First-principles data

formula	space group	case	method	remark	result
MoInO4F	No. 12	vanadium substitutional on Mo, 1 in every 4 substituted	r²SCAN+D3(BJ)	doubtful: it relaxed to a cell whose proportions differ from the given one's by over 8%	net spin magnetic moment per cell 1 μB; maximum local spin moment 0.490 μB
SnTaSe2	No. 187	(11-20) surface, film 5.1 angstroms in thickness	HSE06	-	theoretical bandgap energy 0.00 eV
Co5Fe2Ti	No. 139	(100) surface, film 7.7 angstroms in thickness	r²SCAN	doubtful	mean density of states in a window of roughly ±0.2 eV centred on E_F 0.618 states/eV per atom; spin polarisation in the vicinity of the Fermi level -25.00 %; maximum local spin moment 3.182 μB
TiTaNb2C3	R3m	-	PBEsol	-	elastic stiffness constant C33 447.1 GPa; elastic stiffness constant C44 70.16 GPa; ν (Hill average) 0.317; polycrystalline longitudinal elastic wave velocity v_l 6.689 km/s; polycrystalline shear wave velocity 3.460 km/s; Debye temperature from elastic constants 505.3 K